DFT results

Formula, Symmetry, Case, Theory, Span of ¹¹⁹Sn chemical isomer shifts among the tin sites [mm/s], ¹¹⁹Sn quadrupole splitting [mm/s]
SnIrTe, P2_1/c, element: Sn, r²SCAN, 0.00, 2.58